NaIn$_2$I$_3$ [Immm] | GGA-PBEsol | polycrystalline shear wave velocity 1.167 km/s | Θ$_D$ (elastic) 116.7 K
Zr$_4$GaSnN$_2$ [P$\bar{6}$m2], neutral vacancy on the Sn sublattice, 32-atom host supercell | r²SCAN | mean outward NN displacement Δr around the defect -0.013 angstrom | maximum change in position of a host atom 0.075 angstrom
Zr2Ge [P31m] | MS0 | DOS within ~0.4 eV of E$_F$ 0.729 states/eV per atom
(100) Sc$_2$ZrO surface [Cmmm], 7.2 Å thick film | GGA-PBEsol | surface energy 1.4 J m⁻²
Mn$_2$Al$_5$ [R$\bar{3}$m], neutral vacancy on the Mn sublattice, 28-atom host supercell | GGA-PBEsol | mean outward NN displacement Δr around the defect -0.029 angstrom | maximum change in position of a host atom 0.339 angstrom
(100) MgZn$_2$S$_2$Te surface [Imm2], 10.0 Å thick film | GGA-PBEsol | surface energy 0.4 J m⁻²
Sc$_5$Ge$_3$ [P6$_3$/mcm], Ru substituting for Ge, 1 out of 12 | DFT-LDA | DOS within ~0.4 eV of E$_F$ 0.724 states/eV per atom
YAlGeO$_5$ [Pbam], N substituting for O (next to 2 Ge), 1 out of 20 | PBEsol+SOC | net magnetic moment of the simulation cell (spin only) 1 μ_B | max. atomic spin moment m$_s$ 0.440 μ_B | maximum absolute local orbital moment 0.001 μ_B
RbNaCdO$_2$ [C2/c] | HSE | computed smallest direct gap 2.556 eV
Zr2SbP [P63/mmc], (11-20) surface, 3.8 Å film | GGA-PBEsol | computed energy gap 0.0 eV
BaCaZnIn [F-43m] | GGA-PBEsol | DOS within ~0.4 eV of E$_F$ 0.726 states/eV per atom
Ru2Co3Ni [P3m1], (11-20) surface, 6.5 Å film | HSE | computed energy gap 0.0 eV